| Compound | Space group | System | Theory | Remark | Result |
|---|---|---|---|---|---|
| cubic LiBa4Ta3O12 | No. 229 | - | r2SCAN | - | median energy of optical transitions 8.766 eV |
| orthorhombic Mg4SSe2Te | No. 42 | - | HSE06 | - | median energy of optical transitions 7.036 eV |
| cubic boron nitride | No. 216 | +3.6% shear strain between [110] and [001] | v2-sregTM | - | median energy of optical transitions 12.63 eV |
| hexagonal stannic sulfide | No. 187 | - | r2SCAN+D3(BJ) | - | median energy of optical transitions 5.695 eV |
| chalcopyrite CGSe | No. 122 | - | MVS | - | median energy of optical transitions 5.637 eV |
| orthorhombic bismuth oxyselenide | No. 71 | on the lattice of Bi2O2S | PBEsol | - | median energy of optical transitions 3.783 eV |
| triclinic Au4TeSeS6 | No. 1 | - | LAK | - | median energy of optical transitions 4.104 eV |
| SnSeO5 | C2/c | at 3 GPa | r2SCAN | - | median energy of optical transitions 9.569 eV |
| tetragonal sodium sulfhydrate | No. 129 | - | LDA | - | median energy of optical transitions 6.776 eV |
| orthorhombic In4AlP4Sb | No. 44 | - | MGGAC | - | median energy of optical transitions 4.819 eV |
| orthorhombic LaSeO | No. 64 | on the lattice of LaSO | evGW0@PBEsol | - | median energy of optical transitions 7.965 eV |
| tetragonal barium lithium orthosilicate | No. 121 | -1% biaxial strain in the (100) plane | G0W0+BSE | - | median energy of optical transitions 10.80 eV |
| orthorhombic Cu2CoI4 | No. 42 | - | r2SCAN | doubtful: two programs disagree under PBEsol | median energy of optical transitions 5.338 eV |
| tetragonal Ga2SiSe | No. 122 | +1.5% shear strain between [100] and [001] | r2SCAN | - | median energy of optical transitions 3.941 eV; elastic strain energy 0.766 meV atom⁻¹; shearing stress 0.714 GPa |
| Ge2Bi2S5 | P-3m1 | +2.4% biaxial strain in the (0001) plane | rev-vdW-DF2 | - | median energy of optical transitions 2.617 eV; elastic strain energy 8.109 meV atom⁻¹; avg. in-plane stress (+ = tension) 2.339 GPa |
| C5N4 | R3c | +3% biaxial strain in the (11-20) plane, other dimensions held | r2SCAN+D3(BJ) | - | median energy of optical transitions 8.574 eV |
| gamma-tellurium(IV) oxide | - | +2% uniaxial strain along [001], other dimensions held | DSH+SOC | - | median energy of optical transitions 8.924 eV |
| delafossite silver aluminium oxide | No. 166 | -1.5% uniaxial strain along [11-20] | r2SCAN | - | median energy of optical transitions 5.381 eV; elastic strain energy 2.442 meV atom⁻¹; uniaxial stress σ (positive in tension) -4.610 GPa |
| Pb2YNbO6 | C2/m | on the lattice of Pb2LaNbO6 | r2SCAN | - | median energy of optical transitions 6.167 eV |
| RbBrI6 | R-3m | - | DD-RSH-CAM | doubtful | median energy of optical transitions 4.369 eV |
| tetragonal Ge2SiN4 | No. 122 | -1% uniaxial strain along [001] | r2SCAN | - | median energy of optical transitions 9.378 eV; elastic strain energy 0.745 meV atom⁻¹; uniaxial stress σ (positive in tension) -2.083 GPa |
| Ta3SBr7 | Cm | -1.5% uniaxial strain along [010] | r2SCAN+D3(BJ) | - | median energy of optical transitions 5.336 eV; elastic strain energy 1.960 meV atom⁻¹; uniaxial stress σ (positive in tension) -1.639 GPa |
| monoclinic LaYbH2O4 | No. 6 | -1.6% biaxial strain in the (100) plane | PBEsol | 4f levels left out | median energy of optical transitions 9.559 eV; elastic strain energy 3.699 meV atom⁻¹; avg. in-plane stress (+ = tension) -3.057 GPa |
| orthorhombic CuCd2GaS4 | No. 31 | on the lattice of CuCd2GaSe4 | PBEsol | - | median energy of optical transitions 4.048 eV |